Computed values

formula, system, functional, remark, result
In₂O₃ glass, "reaction In-O + NH3 → In-NH2 + H-O of one molecule with one In-O bond, at one 2.21 Å bond chosen for a low-lying TS, where the attacked In has 5 O neighbors and the leaving O has 4 In, at 86°, 94° and 146° to the bond", transition-state theory on r2SCAN+rVV10, not checked against measurements; a learned potential made the glass; other bonds change too; the search is unsure in glasses with a metal; counted from a lower form of the glass; no tunnelling or back reaction, "log10 of the rate per bond in s⁻¹ (in equilibrium with the gas at 1 bar, 400 °C) -1.6; log10 of the rate per bond in s⁻¹ (in equilibrium with the gas at 1 bar, 900 °C) 1.1"
HfAl₂O₅ glass, "reaction Hf-O + H2 → Hf-H + H-O of one molecule with one Hf-O bond, one representative bond of length 2 Å between the attacked Hf (bound to 7 O) and the departing O (bound to 1 Al and 2 Hf, at 103° and 121° to the bond)", transition-state theory on r2SCAN+rVV10, not checked against measurements; a learned potential made the glass; may be several orders of magnitude too high; the search is unsure in glasses with a metal; the attacked bond doesn't fully break; no tunnelling or back reaction, "log10 of the rate per bond in s⁻¹ (in equilibrium with the gas at 1 bar, 25 °C) -32.6"